First-principles data

reaction Mo(CH3)F5* + H* → MoF5* + CH4* on the Mo(111) surface by harmonic transition-state theory on rev-vdW-DF2 (remark: this method missed its lab check on barriers; a much lower path may exist; further bonds break past the saddle) -> log10 of the forward rate constant in site⁻¹ s⁻¹ at 200 °C and unit coverages 0.2, log10 of the forward rate constant in site⁻¹ s⁻¹ at 300 °C and unit coverages 2.4, log10 of the forward rate constant in site⁻¹ s⁻¹ at 400 °C and unit coverages 3.9, log10 kb (s⁻¹ per site, unit coverages) at 300 °C -4.6
CH2CHCH2O(a) → CH2CHCH2(a) + O(a) on the Ru(0001) facet by harmonic transition-state theory on r2SCAN+rVV10//rev-vdW-DF2 (remark: the same calculation in rev-vdW-DF2 missed its lab check on barriers) -> log10 of the forward rate constant in s⁻¹ at 200 °C 6.3, log10 of the forward rate constant in s⁻¹ at 300 °C 7.6, log10 of the forward rate constant in s⁻¹ at 400 °C 8.5, log10 kb (s⁻¹ per site, unit coverages) at 300 °C -3.1